First-principles data

* zircon-type ScVO4 in I41/amd, Cl on O's site, in the growth that favours it most: r2SCAN with HSE06 band edges (remark: further charges may be stable) defect formation energy E^f for a mid-gap Fermi level 1.25 eV
* monoclinic Ba2BiTaO6, Sn incorporated on the Bi sublattice (Sn_Bi), in the growth that favours it most: r2SCAN with HSE06 band edges (remark: The perfect crystal gains by a distortion that a defect or a carrier set off in another calculation, so it is probably unstable at 0 K, and these numbers are for the undistorted form) defect formation energy E^f for a mid-gap Fermi level 0.48 eV
* Cu2In2TeS3 in C2, Mn on Cu's site, in the growth that favours it most: r2SCAN with HSE06 band edges (remark: further charges may be stable) defect formation energy E^f for a mid-gap Fermi level 0.20 eV
* magnesium selenate in #62, Cu incorporated on the Mg sublattice (Cu_Mg), in equilibrium with the phases into which the crystal would decompose: r2SCAN with HSE06 band edges (remark: further charges may be stable) defect formation energy E^f for a mid-gap Fermi level 0.24 eV
* Ag2Zn3F8 in #12, Ag self-interstitial (Ag_i), in the growth that favours it most: r2SCAN with HSE06 band edges defect formation energy E^f for a mid-gap Fermi level 0.37 eV
* GaAlF6 in R-3, V on Ga's site, in the growth that favours it most: r2SCAN with HSE06 band edges defect formation energy E^f for a mid-gap Fermi level 0.07 eV
* Ba4Sn3O10 in #139, Cl incorporated on the O sublattice (Cl_O), site 4e at 0 0 0.21, in the growth that favours it most: r2SCAN with HSE06 band edges (remark: further charges may be stable) defect formation energy E^f for a mid-gap Fermi level 0.31 eV
* digallium tritelluride in #9, Mn incorporated on the Ga sublattice (Mn_Ga), site 4a at 0 0.09 0, in the growth that favours it most: r2SCAN+rVV10 with HSE06 band edges (remark: further charges may be stable) defect formation energy E^f for a mid-gap Fermi level 0.11 eV
* Cu2HgSnS4 in I-42m, Gd on Hg's site, in the growth that favours it most: r2SCAN with HSE06 band edges (remark: further charges may be stable) defect formation energy E^f for a mid-gap Fermi level 1.07 eV
* AlV3O9 in #15, Si incorporated on the Al sublattice (Si_Al), in the growth that favours it most: r2SCAN with HSE06 band edges (remark: further charges may be stable) defect formation energy E^f for a mid-gap Fermi level 0.11 eV
* γ-tellurium dioxide, Fe incorporated on the Te sublattice (Fe_Te), in the growth that favours it most: r2SCAN with HSE06 band edges defect formation energy E^f for a mid-gap Fermi level 1.24 eV
* ordered SrZr0.75Ti0.25O3 in #2, Nb incorporated on the Zr sublattice (Nb_Zr), site 1e at 0.5 0.5 0, in the growth that favours it most: r2SCAN with HSE06 band edges (remark: further charges may be stable) defect formation energy E^f for a mid-gap Fermi level -1.66 eV
* strontium titanium oxide in #74, Ni incorporated on the Ti sublattice (Ni_Ti), in the growth that favours it most: r2SCAN with HSE06 band edges (remark: further charges may be stable; By its imaginary polar vibration the perfect crystal would distort at 0 K, and these numbers are for the undistorted form) defect formation energy E^f for a mid-gap Fermi level 0.21 eV
* LaCuHf2N4 in #63, Mg incorporated on the Cu sublattice (Mg_Cu), in equilibrium with the phases into which the crystal would decompose: r2SCAN with HSE06 band edges (remark: further charges may be stable) defect formation energy E^f for a mid-gap Fermi level 0.52 eV
* HgCd2O3 in #166, Cd self-interstitial (Cd_i), in equilibrium with the phases into which the crystal would decompose: r2SCAN with HSE06 band edges (remark: further charges may be stable) defect formation energy E^f for a mid-gap Fermi level 2.31 eV
* SrSnF6 in #225, Al incorporated on the Sn sublattice (Al_Sn), in the growth that favours it most: r2SCAN with HSE06 band edges (remark: further charges may be stable) defect formation energy E^f for a mid-gap Fermi level 0.93 eV
* zinc gallate in #74, Zn self-interstitial (Zn_i), in the growth that favours it most: r2SCAN with HSE06 band edges (remark: further charges may be stable) defect formation energy E^f for a mid-gap Fermi level 1.30 eV
* KScO2 in #166, K self-interstitial (K_i), in the growth that favours it most: r2SCAN with HSE06 band edges (remark: further charges may be stable) defect formation energy E^f for a mid-gap Fermi level 3.51 eV
* lithium metagermanate in #36, Sb incorporated on the Ge sublattice (Sb_Ge), in the growth that favours it most: r2SCAN with HSE06 band edges (remark: further charges may be stable) defect formation energy E^f for a mid-gap Fermi level 1.17 eV
* M'-yttrium tantalate, Ta self-interstitial (Ta_i), in the growth that favours it most: r2SCAN with HSE06 band edges defect formation energy E^f for a mid-gap Fermi level 1.80 eV
* ferroelectric LN in #161, F incorporated on the O sublattice (F_O), in the growth that favours it most: r2SCAN with HSE06 band edges (remark: further charges may be stable) defect formation energy E^f for a mid-gap Fermi level -1.07 eV
* ZrCuSiAs-type LaZnAsO in P4/nmm, F on O's site, in the growth that favours it most: r2SCAN with HSE06 band edges (remark: further charges may be stable) defect formation energy E^f for a mid-gap Fermi level -0.19 eV
* spinel magnesium orthogermanate, Al incorporated on the Ge sublattice (Al_Ge), in the growth that favours it most: r2SCAN with HSE06 band edges (remark: further charges may be stable) defect formation energy E^f for a mid-gap Fermi level 0.89 eV
* Ti3O3N2 in #8, O antisite on the N site (O_N), site 2a at 0.82 0 0.06, in equilibrium with the phases into which the crystal would decompose: r2SCAN with HSE06 band edges (remark: further charges may be stable) defect formation energy E^f for a mid-gap Fermi level -1.06 eV
* tetragonal scheelite bismuth orthovanadate, Bi antisite on the vanadium site (Bi_V), in the growth that favours it most: r2SCAN with HSE06 band edges (remark: further charges may be stable) defect formation energy E^f for a mid-gap Fermi level 1.95 eV
* Ba3(BO3)P in #194, Gd incorporated on the Ba sublattice (Gd_Ba), site 2b at 0 0 0.25, in the growth that favours it most: r2SCAN with HSE06 band edges (remark: further charges may be stable) defect formation energy E^f for a mid-gap Fermi level 0.69 eV
* o-hafnium dioxide in #29, Bi incorporated on the Hf sublattice (Bi_Hf), in the growth that favours it most: r2SCAN with HSE06 band edges (remark: further charges may be stable) defect formation energy E^f for a mid-gap Fermi level 0.39 eV
* NaZnPO4 in P21/c, Mn on Zn's site, in the growth that favours it most: r2SCAN with HSE06 band edges defect formation energy E^f for a mid-gap Fermi level 0.22 eV
* Ba2GaGeN in #11, O incorporated on the N sublattice (O_N), in the growth that favours it most: r2SCAN+rVV10 with HSE06 band edges (remark: further charges may be stable) defect formation energy E^f for a mid-gap Fermi level 0.29 eV
* Pb2ZrTiO6 in R3m, As on Ti's site, in the growth that favours it most: r2SCAN with HSE06 band edges defect formation energy E^f for a mid-gap Fermi level 1.02 eV
* molybdenite (molybdenum(IV) sulfide) in #194, Ti incorporated on the Mo sublattice (Ti_Mo), in the growth that favours it most: r2SCAN+rVV10 with HSE06 band edges defect formation energy E^f for a mid-gap Fermi level 0.66 eV
* CdPtGeO5 in #15, Li incorporated on the Cd sublattice (Li_Cd), in equilibrium with the phases into which the crystal would decompose: r2SCAN with HSE06 band edges (remark: further charges may be stable) defect formation energy E^f for a mid-gap Fermi level 0.11 eV